1. SiO2 on the {0001} faces of 4H-SiC, C atom (bonded to 1 N at 1.58 Å and 3 Si at 1.90 to 2.04 Å; bonded to the added N; 1.3 Å into the 4H-SiC from the interface at the Si face (0001) of 4H-SiC) at a Si dangling bond (backed by three C) with N in place of the Si (charge 0; 1.1 Å into the 4H-SiC from the interface at the Si face (0001) of 4H-SiC) in a stack: HSE (remark: one small model of the interface) q_IAO(C) in the ground state -0.62 e